Calculated properties

Mg3Sn2PbS3Se3 (Cm)
functional: DFT (r2SCAN)
remark: doubtful
electron effective mass: 0.31 m₀

WTiS2Te2 (P-6m2)
functional: PBE+D3(BJ)
DOS within ~0.4 eV of E_F: 0.518 states/eV per atom
degree of spin polarisation around E_F: 8.05 %
maximum local spin moment: 0.173 Bohr magnetons